At the SCAN level, orthorhombic ScS in Immm, #71 shows a density of states within about 0.4 eV of the Fermi level of 0.489 states/eV per atom. According to PBEsol, rhombohedral Y₃TiO₆ in R3, #146 (remark: doubtful) has a density of states within about 0.4 eV of the Fermi level of 0.357 states/eV per atom.